compound; case; functional; remark; result
Si(111) covered by 1 ML H (one per top Si atom); etch step (*Si)3SiF + HF(g) → (*Si)2SiF2 + *SiH (HF breaking the Si-Si back bond), 1.15 nm² cell; rev-vdW-DF2//r2SCAN+rVV10; r2SCAN+rVV10 missed its lab check on barriers; "ΔE‡ relative to the adsorbed state 1.75 eV; apparent activation barrier relative to the separated reactants 1.48 eV; activation energy of the reverse reaction 1.99 eV"
α-cristobalite SiO2(101) with 4.9 single silanols per nm²; etch step (*O)3SiF + MeOH(g) → (*O)2SiF(OCH3) + *OH (MeOH breaking the Si-O back bond), 1.63 nm² cell; r2SCAN+rVV10; "this method missed its lab check on barriers; a higher saddle may lie on the way"; "intrinsic activation barrier (referenced to the adsorbed reactants) 1.53 eV; transition state energy ETS referenced to the free reactants 0.77 eV; reverse barrier height 0.43 eV"
2×1 reconstruction of the Si₀.₅Ge₀.₅ (100) surface terminated with one hydrogen per dimerized atom; reaction Ge-H* + Hf(NMe2)4 → Ge-Hf(NMe2)3* + HNMe2 (Hf(NMe2)4 = tetrakis(dimethylamido)hafnium), 1.22 nm² cell; r2SCAN+rVV10; "this method missed its lab check on barriers; one random arrangement of the alloy"; "ΔE‡ (from the adsorbed state) 0.30 eV; ΔETS (vs. separated reactants) -0.39 eV"
β-Si3N4(0001) with 6.0 NH2 and 6.0 NH per nm²; reaction N-H* + SiMe3(NHSiMe3) → N-SiMe2(NHSiMe3)* + CH4 (first ligand exchange), 1.50 nm² cell; HSE06-D3(BJ)//r2SCAN+rVV10 with a CCSD(T) cluster correction; r2SCAN+rVV10 missed its lab check on barriers; "transition-state energy above the adsorbed reactants 2.41 eV; transition state energy ETS referenced to the non-interacting reactants 1.72 eV; reverse energy barrier from the product state before desorption 3.38 eV; overall ΔE‡ including the desorption step (greatest rise from any state to any that follows it) 2.41 eV"